Simulation summary

hybrid DFT (HSE06) predicts that Sr3RuO5 in C2/c has an average volume per atom of 14.5 Å³/atom. hybrid DFT (HSE06) gives Tc2RuSr2KO9 in I4/mmm an average volume per atom of 12.1 Å³/atom. DFT (r2SCAN) predicts that CaGaSb2 in R-3m has a magnetic moment per atom of 0.00 μ_B/atom. DFT (r2SCAN) gives the (061) surface of W2MnB2 in Cmmm an E_surf of 3.23 J/m².